DFT results

- CoPd2Si6 [P-3m1, No. 164]: rSCAN DOS near E_F (about ±0.2 eV) 0.181 states/eV per atom